Within N12, a Sb dopant on a Pt site in a sheet of HfSnPtS$_{6}$ (1 of 4 replaced) (remark: doubtful) is found to have a work function of 5.61 eV. Within DFT-PBEsol, monoclinic Mg$_{2}$Zn$_{3}$SSe$_{4}$ [No. 8] is found to have a calculated band gap of 1.77 eV. A neutral Te vacancy in AuInTe2 [Pbcn] (32-atom cell) was studied in TASK, where its calculated widest gap near the Fermi level equals 0.688 eV and its calculated gap between filled and empty levels equals 0.688 eV. The (11-20) surface of UCu2P2 [P-3m1] (7.7 Å film) was studied in DFT-HSE06, where its largest spin moment on one atom equals 2.009 μB. Within DFT (LDA), orthorhombic ordered BaSe$_{0.75}$Te$_{0.25}$ [No. 47] is found to have a formation energy of -2.13 eV per atom. Within DFT-HSE06, tetragonal LaPdGeN(100) surface [No. 129] (7.9-Å-thick slab) is found to have a density of states within about 0.2 eV of the Fermi level of 0.358 states/eV per atom. Within rVV10, a Si dopant on an O site in orthorhombic AgNCO [No. 63] (x_Si = 12.5%) is found to have a net spin moment of the cell of 2 μB and a largest spin moment on one atom of 0.160 μB. Within DFT-PBEsol, tetragonal RhNi$_{3}$ [No. 139] is found to have a lowest optical phonon at the zone centre (negative if imaginary) of 188.1 cm⁻¹. Within vdW-DF3-opt2, Sb substituting for Te (site 3 of 3) in a sheet of HfZr2Se3Te3 (1 in 9) is found to have a density of states within about 0.4 eV of the Fermi level of 0.225 states/eV per atom. The (010) surface of BaCaSi [Pnma] (12.5 Å film) was studied in DFT-r2SCAN, where its electron affinity equals 2.35 eV. A Ba dopant on a Rb site (site 1 of 2) in rhombohedral RbCl [No. 160] (1 of 14 replaced) was studied in PBEsol+D3(BJ) (remark: doubtful), where its net spin moment of the cell equals 0.360 μB and its largest spin moment on one atom equals 0.004 μB. A neutral Rh vacancy defect (11-fold site) in triclinic Mg$_{5}$Rh$_{4}$Ga$_{2}$ [No. 2] (33-atom cell, chemical potentials of the pure elements) was studied in BEEF-vdW (remark: doubtful: it includes the strain energy of another functional's geometry), where its formation energy equals 1.86 eV. Within DFT-PBEsol, a neutral Ru antisite on the Sc site in tetragonal ScRuPtSn [No. 119] (32-atom cell, chemical potentials of the pure elements) is found to have a formation energy of 3.07 eV. A freestanding sheet of monoclinic ordered W$_{0.2}$Mo$_{0.8}$S$_{2}$ [No. 8] (1 monolayer) was studied in HSE06+D3(BJ), where its ionization potential equals 6.33 eV. Within DFT-PBEsol, rhombohedral Ti$_{2}$InS [No. 160] is found to have a lattice constant a of 3.339 Å, a lattice constant c of 21.38 Å, a density of 5.853 g/cm³, a mean distance to the nearest neighbour of 2.485 Å and a shortest distance between two atoms of 2.329 Å. An Ag dopant on a Pd site in tetragonal PdCuZn$_{2}$ [No. 123] (1 of 8 replaced) was studied in r2SCAN+D3(BJ)-ATM, where its density of states within about 0.4 eV of the Fermi level equals 0.299 states/eV per atom. orthorhombic Ba$_{2}$CuGa$_{7}$ [No. 35] was studied in DFT-r2SCAN, where its lattice constant a equals 6.342 Å, its lattice constant b equals 6.348 Å and its lattice constant c equals 10.84 Å. A neutral N vacancy defect in rocksalt ScN [No. 225] (supercell of 32 atoms) was studied in rev-vdW-DF2, where its density of states within about 0.4 eV of the Fermi level equals 0.142 states/eV per atom. tetragonal YNi$_{2}$Cu$_{4}$(101) surface [No. 139] (11.3-Å-thick slab) was studied in MACE-MPA-0 (machine-learned potential), where its surface energy equals 1.51 J/m². orthorhombic In$_{2}$Al$_{3}$P$_{3}$As$_{2}$ [No. 44] was studied in DFT-HSE06, where its calculated smallest direct gap equals 1.983 eV. Within DFT-HSE06, tetragonal Pd$_{3}$Te(110) surface [No. 82] (14.4-Å-thick slab) is found to have a work function of 4.65 eV. orthorhombic Zr$_{4}$BN$_{2}$ [No. 63] was studied in DFT-HSE06, where its density of states within about 0.4 eV of the Fermi level equals 0.297 states/eV per atom. orthorhombic ordered SrGa$_{1.5}$Al$_{2.5}$ [No. 21] was studied in BEEF-vdW, where its density of states within about 0.4 eV of the Fermi level equals 0.271 states/eV per atom. The (010) surface of Cd4HgTe5 [Cm] (9.2 Å film) was studied in vdW-DF3-opt2, where its electron affinity equals 4.26 eV. orthorhombic CaTiN$_{2}$ [No. 59] was studied in CAM-B3LYP, where its calculated widest gap near the Fermi level equals 4.697 eV and its calculated gap between filled and empty levels equals 4.697 eV. The (10-11) surface of AgCu8 [R-3] (15.1 Å film) was studied in EAM (force field), where its surface energy equals 1.50 J/m². Within TASK, fluorite-type RaF$_{2}$(110) surface (4.5-Å-thick slab) is found to have an ionization potential of 6.81 eV. A neutral Mg vacancy defect (next to 12 Mg) in hexagonal Mg$_{14}$YSn [No. 187] (supercell of 32 atoms) was studied in optB88-vdW, where its density of states within about 0.4 eV of the Fermi level equals 0.552 states/eV per atom. Within PET-OMat-S (machine-learned potential), a neutral Cu vacancy defect (site 3 of 4) in tetragonal IrCu$_{7}$ [No. 123] (in the copper-rich limit, using a cell of 32 atoms) is found to have a formation energy of 1.31 eV. Within HISS, a Hf dopant on a Ga site in wurtzite GaAs (x_Hf = 6.25%) (remark: doubtful: the moment doesn't fit the electron count, so bands are partly filled on this k-mesh) is found to have a calculated widest gap near the Fermi level of 1.617 eV, a calculated gap between filled and empty levels of 0.000 eV, a net spin moment of the cell of 0.750 μB and a largest spin moment on one atom of 0.230 μB. When undoped GaAs (sphalerite, F-43m) is measured, the band gap is 1.42 eV (298 K). Within MS1, ZrNb2V3Ir2 [C2] (remark: doubtful: it includes the strain energy of another functional's geometry) is found to have a formation energy of -0.44 eV per atom. Within DFT-r2SCAN, a Hg dopant on an Al site in orthorhombic AuAlS$_{2}$ [No. 72] (1 of 8 replaced) (remark: doubtful: it includes the strain energy of another functional's geometry) is found to have a substitution energy of 3.42 eV.